We ran r2SCAN+rVV10 on an O atom (in a molecule with no bond to the surface; bonded to H and C; accepting an H bond from O, donating an H bond to O) of intact adsorbed iPrOH on α-cristobalite SiO<sub>2</sub>(101) slab terminated by 2.4 Me3SiO and 2.4 OH groups per nm² of surface (surface concentration Γ = 0.61 nm⁻²) (remark: one of several forms of this termination) and found that its length of the O–H bond is 0.97 angstrom, its length of the O–C bond is 1.44 angstrom, its H···acceptor distance of the hydrogen bond accepted from O is 1.71 angstrom, its hydrogen-bond distance from the donated H to the O acceptor is 2.05 angstrom and its Δz above the uppermost heavy atom of the adsorbate-free surface is -1.8 angstrom. When a surface O atom (bonded to H and Al, and to Zn of the adsorbate; 0.2 Å below the adsorbate-free surface's top heavy atom) beside reacted ZnEt2 (split into C2H5Zn (on O) and C2H5 (on Al)) on amorphous Al<sub>2</sub>O<sub>3</sub> surface at a coverage of 7.2 OH per nm² (surface concentration Γ = 0.45 nm⁻²) is calculated with r2SCAN+rVV10 (remark: one small patch, and a learned potential made the glass; the surface is metastable, as it has a lower form; other products may be lower), the length of the O–H bond is 0.96 angstrom, the length of the O–Al bond is 1.74 angstrom and the d(O–Zn_ads) is 2.21 angstrom.